{"formula": "hexagonal Ti2PdAgAl2", "sg": "No. 187", "xc": "DFT-PBEsol", "volume [Å³/atom]": 15.5}
{"formula": "Cs3AuSeS", "sg": "R3c", "xc": "r²SCAN+D3(BJ)", "formation energy [eV/atom]": -1.15}
{"formula": "cubic Cs2LiAlCl6", "sg": "No. 225", "xc": "PET-OMAD-S+D3(BJ) (machine-learned potential)", "volume [Å³/atom]": 23.5}
{"formula": "trigonal CsKTiF6", "sg": "No. 149", "xc": "PET-MAD-S 1.6 (machine-learned potential)", "volume [Å³/atom]": 21.6}
{"formula": "cubic perovskite CaSnO3", "xc": "DFT-HSE06", "remark": "without LO-TO splitting", "highest zone-center phonon frequency [cm-1]": 755}
{"formula": "cubic CaMg2La", "sg": "No. 225", "xc": "HISS", "density of states within about 0.2 eV of the Fermi level [states/eV per atom]": 0.722, "mean Fermi velocity [10⁵ m/s]": 4.416}
{"formula": "CoMo3", "sg": "Immm", "case": "+1% uniaxial strain along [001]", "xc": "EAM (force field)", "remark": "without LO-TO splitting", "highest zone-center phonon frequency [cm-1]": 264}
{"formula": "trigonal BaV2F6", "sg": "No. 162", "xc": "DFT-PBEsol", "remark": "not the ground state", "lowest optical phonon at the zone centre (negative if imaginary) [cm⁻¹]": 74.05}
{"formula": "trigonal NiCo2Si2", "sg": "No. 156", "xc": "DFT-PBEsol", "volume [Å³/atom]": 11.5}
{"formula": "cubic Ba2CeRuO6", "sg": "No. 225", "xc": "SevenNet-0 (machine-learned potential)", "formation energy [eV/atom]": -2.53}
{"formula": "monoclinic Fr2K2Br3Cl", "sg": "No. 6", "xc": "DFT-PBEsol", "volume [Å³/atom]": 40.5}
{"formula": "cubic LiTiRhSi", "sg": "No. 216", "xc": "DFT-HSE06", "calculated band gap [eV]": 1.84}